RPBE on r2SCAN geometries run on F-terminated Si(100)-(2×1) (one F per dimer atom), one impact of a neutral 25 eV Kr atom, normal incidence at 0 K, aimed 0.1 Å off the highest Si, the path missing an F 1.5 Å above the top by 0.59 Å and a top-level Si by 0.10 Å (remark: not checked against measurements; one trajectory, not a mean) finished: lasting energy change (of the relaxed slab and whatever left it, at rest, over the untouched slab and the free projectile) = 6.21 eV
PBEsol on r2SCAN geometries run on bare (100) face of W, one impact of a neutral 25 eV He atom, at normal incidence, lateral offsets 1.86 Å and 1.99 Å from two W atoms at the top, surface at 0 K (remark: not checked against measurements; one trajectory, not a mean) finished: lasting energy change (of the relaxed slab holding the He and whatever left it, at rest, over the untouched slab and the free projectile) = 5.83 eV
PBEsol on r2SCAN geometries run on initially bare monoclinic HfO2(-111), after adding 10.7 HCl per nm², one impact of a neutral 25 eV Ar atom, normal incidence, impact line 1.65 Å from a Cl atom 1.4 Å below the top and 0.67 Å from a H atom 4.0 Å below the top, slab at 0 K (remark: not checked against measurements; a longer run might end differently; one trajectory, not a mean) finished: lasting energy change (of the relaxed slab and whatever left it, at rest, over the untouched slab and the free projectile) = 2.21 eV